Ru(cyclo-CH2CHCHCHCHCH)(CO)3* → Ru(CO)3* + cyclo-CH2CHCHCHCHCH* on Ru(10-11) was studied in RPBE//rev-vdW-DF2 (remark: this method puts whole depositions too far uphill; an adsorbate's ring lies on the surface, and has nearly left its metal; a ligand is bound by another atom than usual), where its surface reaction energy ΔE, each adsorbate in its own cell equals -0.15 eV.
the aqueous reaction HOCl + SiH(SiH3)(OSiH3)2 → HCl + Si(OH)(SiH3)(OSiH3)2 (undissociated molecules at 1 mol/L in pure water, no explicit solvent) was studied in ωB97M-V/SMD//B3LYP-D4 (remark: checked against only a few measurements), where its reaction free energy at 25 °C equals -364.4 kJ/mol and its electronic reaction energy equals -373.2 kJ/mol.
An O atom (bonded to 3 Zn; 3.58 Å from the defect) at interstitial H (charge +1; as a hydroxyl; nearest metals Zn at 2.3 Å, Zn at 2.4 Å, Zn at 2.5 Å, Ga at 2.8 Å and Zn at 2.8 Å) in In-Ga-Zn oxide (amorphous, 1:3:6 metal atomic ratio) was studied in LAK on r2SCAN geometries (remark: such values missed their lab check; a learned potential made the glass), where its ¹⁷O quadrupole coupling constant (C_Q) equals 4.15 MHz.
Within ωB97M-V/SMD//B3LYP-D4, the second transition state in the aqueous cleavage of the Si-N bond of Si(NH2)2(OH)-NHSiH3 (a cluster model of silicon nitride) by H3PO4 (6 further explicit waters, etchant at 1 mol/L, associative path; at this point: 2 H transfers) is found to have a Si-N Wiberg bond order (bond to the leaving group) of 0.74, an IAO charge on the central Si atom of 1.76 e and an IAO partial charge of the leaving nitrogen atom of -1.16 e.
Within DFT (r2SCAN), a near-interface V_O–H defect in the m-HfO2(001)/a-SiO2 stack (distance to interface 1 = 1.5 Å, in m-HfO2) (remark: one site in one model; the defect moves or rebonds away from this site; not checked against measurements) is found to have an E_bind of H (isolated-atom reference, positive = stable against loss of the atom), same charge +1 with and without the atom of 3.12 eV.
the reaction Ru(dmbd)(CO)3* → Ru(dmbd)(CO)2* + CO* on Al-terminated RuAl(100) precovered with 22.3 Ru per nm² (1.61 nm² cell, dmbd: 2,3-dimethylbutadiene) was studied in harmonic transition-state theory on rev-vdW-DF2 (remark: this method missed its lab check on clean surfaces' barriers; an adsorbed state may be short-lived; it may split as it lands; the search may have missed a lower arrangement of the layer; may be too fast, as any rise to the separated fragments isn't counted), where its log10 of the forward rate constant in s⁻¹ at 200 °C equals 11.2, its log10 of the forward rate constant in s⁻¹ at 300 °C equals 11.6 and its log10 of the forward rate constant in s⁻¹ at 400 °C equals 11.8.
Intact adsorbed TaCl5 on pristine MgO(100) (surface concentration Γ = 0.71 nm⁻²) was studied in r2SCAN on r2SCAN+rVV10 geometries (remark: a bond of the surface opens), where its adsorption-induced vacuum level shift ΔE_vac (relative to the surface without adsorbate) equals 1.27 eV.
Within r2SCAN ΔSCF on r2SCAN+rVV10 geometries, a C atom (bonded to O and 2 C) of intact adsorbed acetylacetone (enol) on hydroxyl-covered wurtzite-type ZnO(0001) bearing 5.6 bridge-bonded OH groups per square nanometer (surface concentration Γ = 0.92 nm⁻²) (remark: the slab has an unscreened polarization field; the slab's own field lowers the top's lines by roughly 0.2 eV against the substrate's; at best metastable, as a reacted form is lower; a bond of the surface opens; less sure, as electrons probably drifted into a level that the hole pulls down) is found to have an E_B(C 1s) (adsorbate-free surface E_vac = 0, calibrated to one experimental line) of 289.87 eV.
Within HSE06 ΔSCF on r2SCAN geometries, the complex formed by Ga-site Li and the N vacancy in wurtzite GaN [No. 186] (charge -1, atom: N with 3 Ga at 1.88 to 1.90 Å and 1 Li at 1.95 Å, 2.0 Å from the defect) (remark: such values missed their lab check) is found to have a change in nitrogen 1s binding energy from its perfect-crystal value of -1.38 eV.
Within rev-vdW-DF2, the sublimation 1/2 Yb2(C5H5)4(NH2)2(s) → YbC10H12N(g) (molecular crystal, space group I222) (remark: this method missed its lab check on differences between like compounds; this functional's sublimation energies depend on the pseudopotentials) is found to have an electronic sublimation energy (no vibrational corrections) of 207.3 kJ/mol and a molar sublimation enthalpy Δ_subH_m(298 K) of 199.0 kJ/mol.
O-site As in c-In2O3 (spin state with total moment 0 μB for defect charge +5 and 1 μB for defect charge +4, metastable form of the defect at charge +5) was studied in hybrid DFT (HSE06) (remark: it has rearranged away from the named sites; one charge is never the lowest (negative U); an unsure charge correction; one vibration describes it poorly; from an extrapolated curve; such barriers missed their lab check, and real ones can be far lower), where its classical electron trapping barrier from configuration-coordinate potential energy curves, defect charge +5 before capture equals 0.35 eV and its Marcus electron-capture barrier, q = +5 equals 0.09 eV.
Within DFT (r2SCAN), an interstitial O2 molecule in amorphous In-Ga-Zn oxide (In:Ga:Zn = 3:1:2) (at a site beside a void where it rests at charge 0 as a triplet O2 molecule, with O bonded to Zn at 2.27 Å, and O bonded to Zn at 2.13 Å) (remark: a learned potential made the glass; not checked against measurements, and a related check on crystals missed; one site in one model; includes a lasting rearrangement of the glass; in a larger cell the conduction band may take its electrons) is found to have an E_c − ε(2-/-) of 0.02 eV.
Within DFT (r2SCAN), GaN (space group P63mc) doped with 2.7×10²¹ cm⁻³ Hf (6.25% of the Ga sublattice) (non-SOC calculation, ordered array of neutral impurities, host at its undoped r2SCAN lattice constants) (remark: the same calculation in HSE06 missed its lab check; the Fermi level is uncertain) is found to have an E_F − E_VBM of 4.174 eV and a blue shift of the absorption edge of 2.172 eV.
the reaction SiBr2Cl* → SiBrCl* + Br* on Mo/Si-terminated tetragonal MoSi2(110) was studied in harmonic transition-state theory on rev-vdW-DF2 (remark: this method missed its lab check on barriers), where its log10 of the forward rate constant in s⁻¹ at 200 °C equals 10.0, its log10 of the forward rate constant in s⁻¹ at 300 °C equals 10.4, its log10 of the forward rate constant in s⁻¹ at 400 °C equals 10.8 and its log10 of the site-normalized backward rate constant in s⁻¹ at unit coverages, 300 °C equals 9.9.
Within PBE0-D3(BJ)/SMD//B3LYP-D4, Zn-S bond breaking by HBr(aq) in ZnS modeled as a Zn(OH)(H2O)2-SH cluster (with 3 extra waters treated explicitly, 1 mol L⁻¹ preassembled etchant, direct pathway involving no adduct) (remark: this method missed its lab check; includes the metal's uptake of water; the metal may hold too few waters) is found to have a complexation free energy at 25 °C (reactant complex minus separated reactants) of -61.3 kJ/mol, a ΔG‡ relative to separated reactants (Zn-Br forming, Zn-S breaking, 25 °C) of -10.1 kJ/mol and a G(product complex) − G(separated reactants) at 25 °C of -15.8 kJ/mol.
Within PBEsol ΔSCF on r2SCAN+rVV10 geometries, a C atom (bonded to 3 H and In; one of 2 alike) of intact adsorbed InMe2(OiPr) on (101) surface of α-cristobalite SiO2 with a single-silanol density of 4.9 nm⁻² (surface concentration Γ = 0.61 nm⁻²) (remark: its lab check passed, but had no case like this; at best metastable, as a reacted form is lower) is found to have an E_B(C 1s) (adsorbate-free surface E_vac = 0, calibrated to one experimental line) of 289.41 eV.
An O atom (bonded to 2 Ga and 1 Zn at 1.85 to 2.00 Å) in In-Ga-Zn oxide (amorphous, 3:2:1 metal atomic ratio) (quenched, defect-free, sample ID 4) was studied in r2SCAN with semicore states (remark: such values missed their lab check; a learned potential made the glass), where its ¹⁷O quadrupole coupling constant (C_Q) equals 5.70 MHz.
migration of the O atom deeper into Rh at its (111) surface (weakest-bound of 3 O adatoms per supercell (5.3 atoms/nm²), from its preferred subsurface site in the top 2.15 Å to its preferred site 2.15 to 4.3 Å below the surface, others still adsorbed) was studied in BEEF-vdW on rescaled rev-vdW-DF2 geometries (remark: not checked against measurements; not the effective barrier, as the route passes a lower minimum that would trap the atom), where its transition-state energy relative to the initial state, excluding zero-point energy equals 2.28 eV.
An ordered monolayer of the thiol C11H24S (R-SH → RS* + ½ H2, R = undecyl) on clean NiAl(110) (molecular coverage 3.46 nm⁻², 2 per periodic cell) was studied in r2SCAN+rVV10 on rev-vdW-DF2 geometries (remark: this kind of calculation missed its lab check; such changes were mostly too negative), where its ΔΦ equals -1.16 eV.
the acid hydrolysis of the Si-O bond in Si(OH)3-OH by aqueous H3O⁺ (4 additional explicit water molecules, 1 M etchant, associative pathway, not the lowest path found) was studied in ωB97M-V/SMD//B3LYP-D4 (remark: this method missed its lab check; probably too high, as the hydronium must stay beside the bond), where its Gibbs free energy barrier at 25 °C (largest rise from the reactants or any preceding minimum) equals 74.3 kJ/mol.
Cd on Ga's site in beta-Ga2O3 [C2/m] (charge 0, spin 1/2, on the Ga site with 6 O at a mean 2.00 Å, about C1 symmetry, nucleus: Ga with 4 O at 1.82 to 1.88 Å, 1.88 Å from the atom with the most spin) was studied in r2SCAN on HSE06 geometries, where its ⁶⁹Ga quadrupolar coupling constant C_Q equals 14.9 MHz and its Voronoi spin population of the atom equals -0.003 electrons.
orthorhombic (oIII, Pca2_1) ZrO2 with 1.56% of its oxygen sites left vacant without charge compensation ((111) film, +2% biaxial, Zr32O63 cell, uniform reversal (polar and spacer layers interchange)) was studied in r2SCAN+rVV10, where its transition-state cell volume normalized per cation site equals 34.47 Å³ and its calculated band-gap energy (at the transition state) equals 1.6 eV.
a shorted capacitor of polar (Pca21) Hf0.5Zr0.5O2 (001) between Ti-ended TiN(111) electrodes (8 cation planes thick, ordered alloy, rock-salt TiN strained to fit the film, abrupt single-domain model, polarization counted from cubic fluorite, with 1 O added for each outermost cation at its top interface, at the top electrode) was studied in r2SCAN+rVV10 (remark: this method missed its lab check; a band edge is near the Fermi level in r2SCAN+rVV10, so carriers may spill into the film; electrons in the film probably pin an interface's barrier; includes any change in the interface's bonding), where its change in the interfacial barrier E_C − E_F on ferroelectric switching (P away from minus toward the electrode) equals 1.22 eV.
Within ωB97M-V with measured sublimation enthalpies, the reaction WH2Cp2(g) + 20 O3(g) → W(s) + 10 CO2(g) + 6 H2(g) + 20 O2(g) (remark: this method missed its lab check) is found to have a Δ_rH(298 K) of -80.62 eV.